First-principles data

Calculations on orthorhombic BeSiN2 in Pna21 with r²SCAN yield a lattice contribution to the thermal conductivity at 300 K, maximized over direction (Boltzmann equation, r2SCAN functional) of 146.64 W/m-K.